DFT results

TASK on r²SCAN geometries predicts that the IDB* inversion domain boundary on (10-10) in hexagonal CdS (cadmium(II) sulfide) (space group P6₃mc, No. 186) (faults at 30 Å intervals, with lateral offset from the ideal structure, compressive in-plane strain of 2% along both axes) (remark: not checked against measurements; a shift away from the gap comes only from the repetition) has a calculated bandgap narrowing of -0.005 eV, a valence band maximum relative to that of the perfect crystal of 0.010 eV and a conduction band offset relative to the perfect crystal (positive upward) of 0.014 eV.
transition-state theory on rev-vdW-DF2//r²SCAN+rVV10 gives the reaction O-H* + MoO2Cl2 → O-MoO2Cl* + HCl at a full inhibitor layer of acetic acid (bound by AcOH + OH* → C2H3O2* + H2O; 5.4 per nm²) on amorphous Al₂O₃ surface with an OH density of 7.2 nm⁻² (surface cell area 1.11 nm², p = 10 Pa) (remark: not checked against measurements; one patch of a glass that a learned potential made; the reference layer relaxed to a lower form; the slab has a lower form; with estimated vibrations) a kB T² d ln k_des/dT for the gaseous product at 400 °C of 0.37 eV.
r²SCAN+rVV10//rev-vdW-DF2 predicts that dissociation of adsorbed cyclo[C(O)CH₂CHCHCHCHCH₂CH] into cyclo[C(O)CH₂CHCHCHCHCHCH]* and H* on Cu(111) (remark: not checked against measurements) has a reaction energy with each species adsorbed separately of -0.06 eV.
PBEsol on r²SCAN geometries gives Co_Mo in hexagonal MoC (molybdenum monocarbide) (space group P-6m2, No. 187) (remark: not checked against measurements) an E_sol(Co), μ_Co = E_bulk(Co), μ_Mo = E_bulk(Mo) of 2.36 eV.
r²SCAN+rVV10 gives 1L-AlTe (GaSe type) on polar 1L α-In₂Se₃ (1×1 on 1×1 cells, the polar layer strained to fit, the polar layer's dipole away from GaSe-type AlTe, which lies on its sixfold side) (remark: not checked against measurements) an energy of the top of the valence band measured from the vacuum level on the upper side, at 0.27 of the distance from Γ to K of -5.448 eV, a fraction of the VBM state localized on layer 1 from the bottom of 12 %, a fraction of the VBM state localized on layer 2 from the bottom of 88 %, a Γ-point CB edge position vs. top vacuum level of -5.145 eV, a fraction of the CBM probability density in layer 1 from the bottom of 80 % and a fraction of the CBM probability density in layer 2 from the bottom of 20 %.
HSE06 predicts that O vacancy with added N near the amorphous HfO₂/amorphous InGaZn₄O₇ interface (a-InGaZn₄O₇ side of interface 1, d = 2.7 Å) (remark: one site in one model; this method missed its lab check) has an A_iso(14N) of the atom with the highest spin population, q = 0 of 28.6 MHz.
r2SCAN gives O_Si in Si (elemental silicon) (off-site O (O_i-vacancy-like), q = -1, total spin moment 1 μB) an interatomic distance from O to each of its 2 nearest Si among the neighbours of O and of its original site of 1.68 Å, a spring constant for stretching between oxygen and each of the 2 closest silicon atoms adjacent to it or to its initial position of 17.7 eV/Å², a d(O–Si) for the 3rd–4th closest Si atoms among the neighbours of O and of its original site of 3.05 Å and a stretching constant k(O–Si) for the 3rd–4th nearest Si among atoms neighboring O or its starting site of 0.8 eV/Å².
B3LYP-D4/C-PCM gives the aqueous cleavage of the Si-F bond of Si(OSiH3)2(OH)-F (a cluster model of fluorinated SiO2) by OH⁻ (1 M etchant, 3 more waters treated explicitly, associative channel) (remark: this method missed its lab check) a ΔG at 25 °C from the lower to the upper of the two points defining the ωB97M-V barrier of 71.0 kJ mol⁻¹.